Simulation summary

HSE06 gives a Si DB backed by three Si atoms near the Si(001)/SiO<sub>2</sub> interface, interface model 3 (0.8 Å into the Si from interface 2, total charge 0, reaction: Si• + HF → Si-F + H) (remark: one path at one site in one model; the released atom ends up bonded, not free; the products have a lower arrangement; not checked against measurements) an energy of the reaction-path end point relative to the neutral dangling bond and HF at infinite separation of -0.22 eV.